LaLuO3 in P3m1 was studied in DFT-r2SCAN, where its hole mass (harmonic mean over directions) equals 1.230 m_e, its elastic constant C11 equals 221.7 GPa, its elastic constant C12 equals 152.4 GPa, its elastic constant C13 equals 90.94 GPa and its elastic constant C33 equals 162.1 GPa. Within revPBE, ordered Hf0.25Zr0.5Ti0.25O2 in P-4m2, no. 115 is found to have a computed smallest direct gap of 2.399 eV. Within PET-OMAD-S (machine-learned potential), ordered NbAs0.5P0.5 in Pc, no. 7 (ε_[100] = -0.5%, uniaxial) is found to have a volume of 16.4 Å³/atom. Within PET-MAD-S 1.6 (machine-learned potential), SnGeO4 in Cmmm is found to have a lowest optical phonon at the zone centre (negative if imaginary) of 136.3 cm⁻¹.